Hf₂InC MAX phase, O_C defect, 1 in every 8 substituted
functional: DFT (LDA)
substitution energy: -3.45 eV